Fe$_3$Ir$_4$Si (space group I4/mmm, No. 139) | r2SCAN meta-GGA | a-axis length: 4.008 Å | c: 13.22 Å | density: 15.09 g/cm3 | mean nearest-neighbour distance: 2.570 Å
ordered Hf$_{0.5}$Ti$_{1.5}$CoAu (space group Cm, No. 8) | r2SCAN meta-GGA | a-axis length: 10.82 Å | lattice parameter b: 8.467 Å | c: 6.208 Å | density: 10.94 g/cm3 | mean nearest-neighbour distance: 2.485 Å | conventional unit-cell parameter β: 117.2 deg